DFT results

With r2SCAN, we obtain for the (11-20) surface of SrNiAl2 [R3m] (6.3 Å film) a work function φ of 3.3 eV. With HSE06, we obtain for a (001)-oriented CuHf6Zn5 surface [Immm] (slab thickness = 20.7 Å) a work function φ of 4.4 eV.